DFT results

At the scalar-relativistic Hartree-Fock level, an isolated system of one neutral potassium atom and one neutral xenon atom (state: lowest found, energy reference: free atoms) (remark: not checked against measurements) shows an interatomic potential at 2 Å of 10.17 eV, an interatomic potential at 2.2 Å of 5.700 eV, an interatomic potential at 2.4 Å of 3.183 eV, an interatomic potential at 2.6 Å of 1.786 eV, an interatomic potential at 2.8 Å of 1.021 eV and an interatomic potential at 3 Å of 0.606 eV.
At the scalar-relativistic LDA level, an isolated system of one neutral nickel atom and one neutral selenium atom (state: lowest found, energy reference: free atoms) (remark: not checked against measurements) shows an interatomic potential at 2 Å of -4.880 eV.
According to scalar-relativistic Hartree-Fock, an isolated system of one neutral iron atom and one neutral tungsten atom (state: lowest found, energy reference: free atoms) (remark: not checked against measurements; lacks spin-orbit coupling, which matters here) has an interatomic potential at 1 Å of 132.4 eV, an interatomic potential at 1.1 Å of 81.07 eV, an interatomic potential at 1.2 Å of 50.97 eV, an interatomic potential at 1.3 Å of 33.15 eV, an interatomic potential at 1.4 Å of 22.53 eV and an interatomic potential at 1.5 Å of 15.92 eV.
At the scalar-relativistic Hartree-Fock level, an isolated pair of neutral Si and Cd atoms (lowest electronic state found, relative to the separate atoms) (remark: not checked against measurements) shows an interatomic potential at 1.8 Å of 4.771 eV, an interatomic potential at 2 Å of 1.971 eV, an interatomic potential at 2.2 Å of 0.584 eV and an interatomic potential at 2.4 Å of -0.033 eV.
At the scalar-relativistic CCSD(T) level, an isolated system of one neutral oxygen atom and one neutral gold atom (state: lowest found, energy reference: free atoms) (remark: not checked against measurements) shows an interatomic potential at 0.5 Å of 964.2 eV, an interatomic potential at 0.6 Å of 526.2 eV, an interatomic potential at 0.7 Å of 295.9 eV, an interatomic potential at 0.8 Å of 172.4 eV, an interatomic potential at 0.9 Å of 102.7 eV and an interatomic potential at 1 Å of 61.26 eV.
According to scalar-relativistic CCSD(T), an isolated system of one neutral scandium atom and one neutral iodine atom (state: lowest found, energy reference: free atoms) (remark: not checked against measurements; less sure, as one determinant describes the pair poorly) has an interatomic potential at 0.45 Å of 2532.7 eV and an interatomic potential at 2.4 Å of -2.920 eV.
According to scalar-relativistic CCSD(T), an isolated system of one neutral zinc atom and one neutral osmium atom (state: lowest found, energy reference: free atoms) (remark: not checked against measurements) has an interatomic potential at 0.9 Å of 269.6 eV.
At the scalar-relativistic Hartree-Fock level, an isolated neutral Sr–Sr atom pair (state: lowest found, energy reference: free atoms) (remark: not checked against measurements) shows an interatomic potential at 2.2 Å of 6.671 eV, an interatomic potential at 2.4 Å of 4.467 eV, an interatomic potential at 2.6 Å of 3.182 eV, an interatomic potential at 2.8 Å of 2.225 eV, an interatomic potential at 3 Å of 1.533 eV and an interatomic potential at 3.25 Å of 0.949 eV.
At the scalar-relativistic Hartree-Fock level, an isolated pair of neutral Ne and Nb atoms (lowest electronic state found, relative to the separate atoms) (remark: not checked against measurements) shows an interatomic potential at 0.5 Å of 847.7 eV, an interatomic potential at 0.6 Å of 474.9 eV, an interatomic potential at 0.7 Å of 270.7 eV, an interatomic potential at 0.8 Å of 162.8 eV, an interatomic potential at 0.9 Å of 103.6 eV and an interatomic potential at 1 Å of 68.87 eV.
At the scalar-relativistic PBE0 level, an isolated neutral Tl–Tl atom pair (state: lowest found, energy reference: free atoms) (remark: not checked against measurements; lacks spin-orbit coupling, which matters here) shows an interatomic potential at 1.2 Å of 176.7 eV, an interatomic potential at 1.3 Å of 116.4 eV, an interatomic potential at 1.4 Å of 76.02 eV, an interatomic potential at 1.5 Å of 49.58 eV, an interatomic potential at 1.6 Å of 32.29 eV and an interatomic potential at 1.8 Å of 13.39 eV.
At the scalar-relativistic MP2 level, an isolated system of one neutral argon atom and one neutral iron atom (state: lowest found, energy reference: free atoms) (remark: not checked against measurements) shows an interatomic potential at 0.2 Å of 8923.1 eV, an interatomic potential at 0.25 Å of 5584.1 eV, an interatomic potential at 0.3 Å of 3646.6 eV, an interatomic potential at 0.35 Å of 2453.1 eV, an interatomic potential at 0.4 Å of 1702.0 eV and an interatomic potential at 0.45 Å of 1223.2 eV.
According to scalar-relativistic MP2, an isolated pair of neutral F and Se atoms (lowest electronic state found, relative to the separate atoms) (remark: not checked against measurements) has an interatomic potential at 0.45 Å of 847.3 eV, an interatomic potential at 0.5 Å of 623.6 eV, an interatomic potential at 0.6 Å of 360.6 eV, an interatomic potential at 0.7 Å of 215.8 eV, an interatomic potential at 0.8 Å of 125.5 eV and an interatomic potential at 0.9 Å of 70.77 eV.
According to scalar-relativistic LDA, an isolated system of one neutral lanthanum atom and one neutral lutetium atom (state: lowest found, energy reference: free atoms) (remark: not checked against measurements) has an interatomic potential at 0.9 Å of 455.3 eV, an interatomic potential at 1 Å of 286.3 eV, an interatomic potential at 1.1 Å of 182.4 eV, an interatomic potential at 1.2 Å of 118.1 eV, an interatomic potential at 1.3 Å of 76.99 eV and an interatomic potential at 1.4 Å of 49.73 eV.
According to scalar-relativistic LDA, an isolated system of one neutral nickel atom and one neutral lead atom (state: lowest found, energy reference: free atoms) (remark: not checked against measurements) has an interatomic potential at 0.8 Å of 487.1 eV and an interatomic potential at 0.9 Å of 299.7 eV.
At the scalar-relativistic Hartree-Fock level, an isolated pair of neutral Si and Rb atoms (lowest electronic state found, relative to the separate atoms) (remark: not checked against measurements) shows an interatomic potential at 0.5 Å of 1080.3 eV, an interatomic potential at 0.6 Å of 609.6 eV, an interatomic potential at 0.7 Å of 369.0 eV, an interatomic potential at 0.8 Å of 241.0 eV, an interatomic potential at 0.9 Å of 165.4 eV and an interatomic potential at 1 Å of 115.9 eV.
At the scalar-relativistic MP2 level, an isolated system of one neutral rhodium atom and one neutral indium atom (state: lowest found, energy reference: free atoms) (remark: not checked against measurements) shows an interatomic potential at 0.9 Å of 375.7 eV, an interatomic potential at 1 Å of 242.3 eV, an interatomic potential at 1.1 Å of 157.4 eV, an interatomic potential at 1.2 Å of 102.2 eV, an interatomic potential at 1.3 Å of 65.82 eV and an interatomic potential at 1.4 Å of 41.09 eV.
At the scalar-relativistic PBE0 level, an isolated system of one neutral rhenium atom and one neutral bismuth atom (state: lowest found, energy reference: free atoms) (remark: not checked against measurements; lacks spin-orbit coupling, which matters here) shows an interatomic potential at 2 Å of 2.867 eV, an interatomic potential at 2.2 Å of -0.388 eV and an interatomic potential at 2.4 Å of -1.395 eV.
At the scalar-relativistic ωB97M-V level, an isolated system of one neutral oxygen atom and one neutral strontium atom (state: lowest found, energy reference: free atoms) (remark: not checked against measurements) shows an interatomic potential at 0.45 Å of 868.9 eV, an interatomic potential at 0.5 Å of 647.3 eV, an interatomic potential at 0.6 Å of 377.5 eV, an interatomic potential at 0.7 Å of 221.9 eV, an interatomic potential at 0.8 Å of 128.5 eV and an interatomic potential at 0.9 Å of 73.98 eV.
At the scalar-relativistic CCSD(T) level, an isolated system of one neutral lithium atom and one neutral cesium atom (state: lowest found, energy reference: free atoms) (remark: not checked against measurements; less sure, as one determinant describes the pair poorly) shows an interatomic potential at 2 Å of 2.113 eV, an interatomic potential at 2.2 Å of 1.181 eV and an interatomic potential at 2.4 Å of 0.581 eV.
At the scalar-relativistic PBE0 level, an isolated pair of neutral Rb and Sb atoms (lowest electronic state found, relative to the separate atoms) (remark: not checked against measurements) shows an interatomic potential at 0.7 Å of 957.1 eV, an interatomic potential at 0.8 Å of 581.1 eV, an interatomic potential at 0.9 Å of 362.2 eV, an interatomic potential at 1 Å of 235.2 eV, an interatomic potential at 1.1 Å of 158.0 eV and an interatomic potential at 1.2 Å of 108.5 eV.
At the scalar-relativistic Hartree-Fock level, an isolated system of one neutral aluminum atom and one neutral phosphorus atom (state: lowest found, energy reference: free atoms) (remark: not checked against measurements) shows an interatomic potential at 0.4 Å of 957.2 eV, an interatomic potential at 0.45 Å of 743.6 eV, an interatomic potential at 0.5 Å of 554.2 eV, an interatomic potential at 0.6 Å of 312.5 eV, an interatomic potential at 0.7 Å of 186.7 eV and an interatomic potential at 0.8 Å of 118.4 eV.
According to scalar-relativistic CCSD(T), an isolated system of one neutral argon atom and one neutral antimony atom (state: lowest found, energy reference: free atoms) (remark: not checked against measurements) has an interatomic potential at 2.6 Å of 1.234 eV, an interatomic potential at 2.8 Å of 0.689 eV, an interatomic potential at 3 Å of 0.373 eV, an interatomic potential at 3.25 Å of 0.161 eV, an interatomic potential at 3.5 Å of 0.060 eV and an interatomic potential at 3.75 Å of 0.015 eV.
According to scalar-relativistic Hartree-Fock, an isolated pair of neutral B and Cd atoms (lowest electronic state found, relative to the separate atoms) (remark: not checked against measurements) has an interatomic potential at 0.125 Å of 10929.1 eV, an interatomic potential at 0.15 Å of 7950.2 eV, an interatomic potential at 0.2 Å of 4711.1 eV, an interatomic potential at 0.25 Å of 2981.2 eV, an interatomic potential at 0.3 Å of 1959.2 eV and an interatomic potential at 0.35 Å of 1338.2 eV.
At the scalar-relativistic r²SCAN level, an isolated system of one neutral carbon atom and one neutral titanium atom (state: lowest found, energy reference: free atoms) (remark: not checked against measurements) shows an interatomic potential at 0.1 Å of 9692.8 eV, an interatomic potential at 0.125 Å of 6803.9 eV, an interatomic potential at 0.15 Å of 5015.4 eV, an interatomic potential at 0.2 Å of 2952.7 eV, an interatomic potential at 0.25 Å of 1850.2 eV and an interatomic potential at 0.3 Å of 1219.6 eV.
According to scalar-relativistic Hartree-Fock, an isolated pair of neutral Mg and Pb atoms (lowest electronic state found, relative to the separate atoms) (remark: not checked against measurements) has an interatomic potential at 0.6 Å of 834.1 eV, an interatomic potential at 0.7 Å of 503.1 eV, an interatomic potential at 0.8 Å of 319.7 eV and an interatomic potential at 0.9 Å of 207.0 eV.
At the scalar-relativistic r²SCAN level, an isolated neutral Nb–Nb atom pair (state: lowest found, energy reference: free atoms) (remark: not checked against measurements) shows an interatomic potential at 0.3 Å of 10168.8 eV, an interatomic potential at 0.35 Å of 6868.3 eV, an interatomic potential at 0.4 Å of 4893.1 eV, an interatomic potential at 0.45 Å of 3447.9 eV, an interatomic potential at 0.5 Å of 2467.9 eV and an interatomic potential at 0.6 Å of 1372.8 eV.
At the scalar-relativistic ωB97M-V level, an isolated system of one neutral gallium atom and one neutral ruthenium atom (state: lowest found, energy reference: free atoms) (remark: not checked against measurements) shows an interatomic potential at 1.3 Å of 36.06 eV, an interatomic potential at 1.4 Å of 22.23 eV, an interatomic potential at 1.5 Å of 13.06 eV, an interatomic potential at 1.6 Å of 7.014 eV, an interatomic potential at 1.8 Å of 0.859 eV and an interatomic potential at 2 Å of -1.275 eV.
At the scalar-relativistic CCSD(T) level, an isolated pair of neutral In and Re atoms (lowest electronic state found, relative to the separate atoms) (remark: not checked against measurements; lacks spin-orbit coupling, which matters here) shows an interatomic potential at 1.8 Å of 9.971 eV, an interatomic potential at 2 Å of 3.651 eV, an interatomic potential at 2.2 Å of 1.031 eV and an interatomic potential at 2.4 Å of -0.184 eV.
According to scalar-relativistic LDA, an isolated system of one neutral titanium atom and one neutral hafnium atom (state: lowest found, energy reference: free atoms) (remark: not checked against measurements; lacks spin-orbit coupling, which matters here) has an interatomic potential at 1 Å of 123.9 eV, an interatomic potential at 1.1 Å of 75.48 eV, an interatomic potential at 1.2 Å of 45.60 eV, an interatomic potential at 1.3 Å of 26.24 eV, an interatomic potential at 1.4 Å of 14.02 eV and an interatomic potential at 1.5 Å of 6.428 eV.
According to scalar-relativistic Hartree-Fock, an isolated system of one neutral sodium atom and one neutral potassium atom (state: lowest found, energy reference: free atoms) (remark: not checked against measurements) has an interatomic potential at 0.125 Å of 10562.1 eV, an interatomic potential at 0.15 Å of 7742.5 eV, an interatomic potential at 0.2 Å of 4499.5 eV, an interatomic potential at 0.25 Å of 2826.2 eV, an interatomic potential at 0.3 Å of 1901.5 eV and an interatomic potential at 0.35 Å of 1356.8 eV.
According to scalar-relativistic CCSD(T), an isolated system of one neutral lithium atom and one neutral barium atom (state: lowest found, energy reference: free atoms) (remark: not checked against measurements) has an interatomic potential at 0.1 Å of 11100.7 eV, an interatomic potential at 0.125 Å of 7686.1 eV, an interatomic potential at 0.15 Å of 5626.7 eV, an interatomic potential at 0.2 Å of 3323.4 eV, an interatomic potential at 0.25 Å of 2096.8 eV and an interatomic potential at 0.3 Å of 1391.7 eV.
According to scalar-relativistic CCSD(T), an isolated system of one neutral germanium atom and one neutral tungsten atom (state: lowest found, energy reference: free atoms) (remark: not checked against measurements; lacks spin-orbit coupling, which matters here) has an interatomic potential at 1.8 Å of 2.028 eV, an interatomic potential at 2 Å of -1.429 eV and an interatomic potential at 2.2 Å of -2.604 eV.